Compound & Symmetry & Case & Functional & Remark & Result \\
\hline
InGaZnO4 & P2/m & interstitial N, with its cations ordered, net spin 1 μB at charge +2 and 2 μB at charge +1, in a metastable form at charge +2 & DD-r²SCAN + one-dimensional multiphonon theory with HSE06 coupling & one charge is never the lowest (negative U); from an extrapolated curve; other routes probably dominate; such values missed their lab check badly, and real capture can be far faster & direct multiphonon capture cross-section at 300 K (hole capture at charge +1) 3.8e-21 cm² \\
4H-SiC & P63mc & Os on Si's site, on the quasi-cubic site of Si, net spin 1 μB at charge +1 and 0 μB at charge 0, in a metastable form at charge 0 & HISS + one-dimensional multiphonon theory with HSE06 coupling & from an extrapolated curve; other routes probably dominate; such values missed their lab check badly, and real capture can be far faster & direct multiphonon capture cross-section at 300 K (hole capture at charge 0) 2.2e-21 cm² \\
monoclinic ZrO2 & P21/c & Ru on Zr's site, net spin 1 μB at charge -3 and 0 μB at charge -4, in a metastable form at charge -4 & HSE06 + one-dimensional multiphonon theory & one charge is never the lowest (negative U); it has rearranged away from the named sites; the repulsion is overstated; such values missed their lab check badly, and real capture can be far faster & direct multiphonon capture cross-section at 300 K (electron capture at charge -3) 7.5e-22 cm²; direct multiphonon capture cross-section at 150 K (electron capture at charge -3) 2.7e-24 cm²; direct multiphonon capture cross-section at 450 K (electron capture at charge -3) 9.8e-21 cm²; direct multiphonon capture coefficient at 300 K (electron capture at charge -3) 5e-15 cm³/s; activation energy of the capture cross-section near 300 K (electron capture at charge -3) 0.18 eV \\
baddeleyite-type HfO$_2$ & - & vanadium on the hafnium site, net spin 0 μB at charge +1 and 1 μB at charge 0 & DD-r²SCAN + one-dimensional multiphonon theory with HSE06 coupling & the host also self-traps holes; depends on where the coupling is taken; such values missed their lab check badly, and real capture can be far faster & direct multiphonon capture cross-section at 300 K (hole capture at charge 0) 4.4e-17 cm² \\
wurtzite GaN & P6$_3$mc & manganese on the gallium site, net spin 3 μB at charge +1 and 4 μB at charge 0 & DD-r²SCAN + one-dimensional multiphonon theory with HSE06 coupling & from an extrapolated curve; such values missed their lab check badly, and real capture can be far faster & direct multiphonon capture cross-section at 300 K (hole capture at charge 0) 3.4e-15 cm² \\
diamond cubic Si & Fd-3m & S on Si's site next to interstitial Ni, net spin 1 μB at charge +1 and 0 μB at charge 0, in a metastable form at charge +1 & DD-r²SCAN + one-dimensional multiphonon theory with HSE06 coupling & it has rearranged away from the named sites; from an extrapolated curve; depends on where the coupling is taken; such values missed their lab check badly, and real capture can be far faster & direct multiphonon capture cross-section at 300 K (hole capture at charge 0) 8.5e-18 cm² \\
beta-Si$_3$N$_4$ & P6$_3$/m & zinc on the silicon site, net spin 1 μB at charge +1 and 2 μB at charge 0 & DD-r²SCAN + one-dimensional multiphonon theory with HSE06 coupling & the spin is unsure; a lower electronic state was found; one vibration describes it poorly; from an extrapolated curve; such values missed their lab check badly, and real capture can be far faster & direct multiphonon capture cross-section at 300 K (hole capture at charge 0) 4.1e-21 cm² \\
beta-Ga2O3 & C2/m & Li on Ga's site, on the Ga site with 4 O neighbours at a mean 1.84 Å, net spin 1 μB at charge -1 and 0 μB at charge -2, in a metastable form at charge -2 & DD-r²SCAN + one-dimensional multiphonon theory with HSE06 coupling & depends on where the coupling is taken; such values missed their lab check badly, and real capture can be far faster & direct multiphonon capture cross-section at 300 K (electron capture at charge -1) 6.5e-24 cm² \\
alpha-quartz SiO$_2$ & P3$_2$21 & copper interstitial, net spin 0 μB at charge +1 and 1 μB at charge 0 & DD-r²SCAN + one-dimensional multiphonon theory with HSE06 coupling & one charge is never the lowest (negative U); one vibration describes it poorly; from an extrapolated curve; near or past the s-wave limit, so it only shows fast capture; such values missed their lab check badly, and real capture can be far faster & direct multiphonon capture cross-section at 300 K (electron capture at charge +1) 1e-11 cm² \\